Cu3BaO4 (Cmmm, orthorhombic), +3% uniaxial strain along [001] / sX-LDA (remark: doubtful) / largest on-site spin moment: 0.777 Bohr magnetons
HfPd2Ag (I4/mmm) / DFT (PBEsol) / ΘD (elastic): 315.5 K